First-principles data

With r²SCAN, we obtain for ordered AgAlS₀.₅Se₁.₅ (space group C2) (remark: without LO-TO splitting) a highest phonon wavenumber at q = 0 (without LO–TO splitting) of 419 cm-1.
Calculations on Pt₃CuAl₂ (space group P3m1) (+3.6% biaxial strain in the (0001) plane) with r²SCAN (remark: without LO-TO splitting) yield a highest phonon wavenumber at q = 0 (without LO–TO splitting) of 393 cm-1.
With HSE, we obtain for Li2MgZn (space group Fm-3m) (remark: without LO-TO splitting) a highest phonon wavenumber at q = 0 (without LO–TO splitting) of 345 cm-1.
With HSE, we obtain for WHfSi₂ (space group Imm2) (remark: without LO-TO splitting) a highest phonon wavenumber at q = 0 (without LO–TO splitting) of 432 cm-1.
With PET-OMat-S (machine-learned potential), we obtain for Li₂NaInCl₆ (space group R3) (-0.8% biaxial strain in the (10-10) plane) (remark: without LO-TO splitting) a highest phonon wavenumber at q = 0 (without LO–TO splitting) of 270 cm-1.
With HSE, we obtain for HfIrGa₅ (space group P4/mmm) (remark: without LO-TO splitting) a highest phonon wavenumber at q = 0 (without LO–TO splitting) of 250 cm-1.
Calculations on NiAs-type ScTe (space group P6₃/mmc) with GGA-PBEsol (remark: without LO-TO splitting) yield a highest phonon wavenumber at q = 0 (without LO–TO splitting) of 229 cm-1.
Calculations on RhCuAl₆ (space group Cmmm) with GGA-PBEsol (remark: without LO-TO splitting) yield a highest phonon wavenumber at q = 0 (without LO–TO splitting) of 371 cm-1.
With AM05, we obtain for alpha-Ti (space group P6₃/mmc) (+1.2% biaxial strain in the (10-10) plane) (remark: without LO-TO splitting) a highest phonon wavenumber at q = 0 (without LO–TO splitting) of 177 cm-1.
Calculations on PtS (space group P42/m) (-4.5% uniaxial strain along [110]) with r²SCAN (remark: without LO-TO splitting) yield a highest phonon wavenumber at q = 0 (without LO–TO splitting) of 444 cm-1.
Calculations on In₂SbTe (space group P4/mmm) with GGA-PBEsol (remark: without LO-TO splitting) yield a highest phonon wavenumber at q = 0 (without LO–TO splitting) of 139 cm-1.
Calculations on MnNiCu (space group I4mm) with r²SCAN (remark: without LO-TO splitting) yield a highest phonon wavenumber at q = 0 (without LO–TO splitting) of 256 cm-1.
With GGA-PBEsol, we obtain for Ca₂AgInTe₄ (space group I-42m) (remark: without LO-TO splitting) a highest phonon wavenumber at q = 0 (without LO–TO splitting) of 202 cm-1.
With GGA-PBEsol, we obtain for La₂Ga₂O₂Se₃S (space group Pmc2₁) (remark: without LO-TO splitting) a highest phonon wavenumber at q = 0 (without LO–TO splitting) of 657 cm-1.
With MACE-MPA-0+D3(BJ) (machine-learned potential), we obtain for BiSb3S4Te2 (space group Cm) (remark: without LO-TO splitting) a highest phonon wavenumber at q = 0 (without LO–TO splitting) of 254 cm-1.
Calculations on In₂Au₃Sb₅ (space group R3m) with MACE-MPA-0 (machine-learned potential) (remark: without LO-TO splitting) yield a highest phonon wavenumber at q = 0 (without LO–TO splitting) of 152 cm-1.
With PET-OMAD-S (machine-learned potential), we obtain for BaAg2Si2 (space group I4/mmm) (on the lattice of BaAg2Ge2) (remark: without LO-TO splitting) a highest phonon wavenumber at q = 0 (without LO–TO splitting) of 322 cm-1.
Calculations on Pt₂S₂ClF₃ (space group P1) with rVV10 (remark: without LO-TO splitting) yield a highest phonon wavenumber at q = 0 (without LO–TO splitting) of 582 cm-1.
Calculations on BaAu2HfSe3S (space group P1) (on the lattice of BaAg2HfSe3S) with GGA-PBEsol (remark: without LO-TO splitting) yield a highest phonon wavenumber at q = 0 (without LO–TO splitting) of 344 cm-1.
Calculations on MgCu₂HfTe₄ (space group I-42m) (-1% biaxial strain in the (001) plane) with GGA-PBEsol (remark: without LO-TO splitting) yield a highest phonon wavenumber at q = 0 (without LO–TO splitting) of 249 cm-1.
Calculations on LaAlTa₂O₈ (space group P2/m) with GGA-PBEsol (remark: without LO-TO splitting) yield a highest phonon wavenumber at q = 0 (without LO–TO splitting) of 813 cm-1.
With r²SCAN, we obtain for NaAlTe2 (space group I-42d) (on the lattice of AgAlTe2) (remark: without LO-TO splitting) a highest phonon wavenumber at q = 0 (without LO–TO splitting) of 351 cm-1.
With r2SCAN+D3(BJ), we obtain for ordered MgSn₀.₅Si₀.₅N₂ (space group I-42m) (-3% uniaxial strain along [100]) (remark: without LO-TO splitting) a highest phonon wavenumber at q = 0 (without LO–TO splitting) of 800 cm-1.
Calculations on hexagonal MnCoGe (space group P63/mmc) (+3% uniaxial strain along [11-20], other dimensions held) with r²SCAN (remark: without LO-TO splitting) yield a highest phonon wavenumber at q = 0 (without LO–TO splitting) of 295 cm-1.